First-principles data

r2SCAN+rVV10 shifted to the HSE06 gap predicts that the cesium lanthanum manganese sulfide CsLaMnS3 [Cmcm] has a refractive index at long wavelengths of 2.12, an electronic permittivity of 4.49, a refractive index at 589 nm of 2.21, a birefringence at long wavelengths of 0.152, a birefringence at 589 nm of 0.193 and a Abbe number of 15. DFT (r2SCAN) predicts that the silver copper platinum oxide Ag2CuPt2O6 [C2/m] has a sizes of spin moments (with spin-orbit coupling, Cu) of 0.67 μB. r2SCAN+rVV10 predicts that C12H10Cd2N16 [P-1] has an elastic constant (C45) of 1.5 GPa, an elastic constant (C46) of -0.1 GPa and an elastic constant (C56) of -0.5 GPa. r2SCAN+rVV10 predicts that Na2SrHgBr6 [R3] has an electron mass (in the ab plane) of 0.77 m_e and an electron mass (along c) of 0.75 m_e. DFT (r2SCAN) predicts that K3Sc(PO4)2 [P-3] has an energy above hull of 0.0 meV/atom, a cohesive energy of 5.36 eV/atom and a density of 2.99 g/cm³. hybrid DFT (HSE06) predicts that the cerium europium aluminum oxide CeEuAl2O6 [Imm2] has a computed least direct gap of 0.30 eV. DFT (r2SCAN) predicts that the lanthanum zirconium sulfide LaZrS3 [Cmcm] has a reflectance (450 nm) of 26 %, a reflectance (550 nm) of 16 %, a reflectance (633 nm) of 20 % and a reflectance (650 nm) of 21 %. DFT (r2SCAN) gives Y3NiGa3Sn2 intermetallic [P-62m] a reflectance (450 nm) of 52 %, a reflectance (550 nm) of 53 %, a reflectance (633 nm) of 53 % and a reflectance (650 nm) of 52 %. DFT (r2SCAN) predicts that VCrCoPt intermetallic [Pmmm] has an energy of formation of -0.2 eV/atom. DFT (r2SCAN) gives the cobalt niobium sulfide CoNb2S4 [Pnnm] a states at the Fermi level per eV per atom of its element (Co 3d) of 0.61, a states at the Fermi level per eV per atom of its element (Nb 4d) of 0.21 and a states at the Fermi level per eV per atom of its element (S 3p) of 0.056. DFT (r2SCAN) gives Sc2Mg3Cu2 intermetallic [Cmmm] a plasma frequency of 3.79 eV, a rms Fermi velocity of 4.11 ×10⁵ m/s, a resistivity times mean free path of 16.0 ×10⁻¹⁶ Ω m², a lowest plasma frequency of 2.85 eV, a highest plasma frequency of 4.35 eV and a resistivity times mean free path along best axis of 13.0 ×10⁻¹⁶ Ω m². r2SCAN+rVV10 predicts that SnHPO3 [Cc] has a shear modulus of 20.0 GPa, a Young's modulus of 46.1 GPa, a Poisson ratio of 0.15, a density of 3.94 g/cm³, a hydrostatic bulk modulus of 17.7 GPa and a universal anisotropy index of 1.3. DFT (r2SCAN) predicts that BaGe2 [P4332] has a computed least direct gap of 0.43 eV. When BaGe2 (orthorhombic, Pnma) is measured, the band gap is 1.0 eV. r2SCAN+U+rVV10 predicts that FeUI6 [C2/m] has a field gradient Vzz (Fe) of -18.5 ×10²¹ V/m² and a field gradient's asymmetry (Fe) of 0.13. r2SCAN shifted to the HSE06 gap gives the potassium lead palladium fluoride KPbPdF6 [Imma] an onset of direct absorption at 1 per μm of 3.25 eV, a computed onset above band gap of 0.17 eV, an onset of direct absorption at 10 per μm of 3.28 eV, a direct absorption at 589 nm of 0.00 per μm and an efficiency of an ideal solar cell 0.5 μm thick by direct absorption of 2.4 %. r2SCAN+rVV10 predicts that Sb8Se9 [R-3m] has a reflectance (450 nm) of 63 %, a reflectance (550 nm) of 59 %, a reflectance (633 nm) of 57 % and a reflectance (650 nm) of 56 %.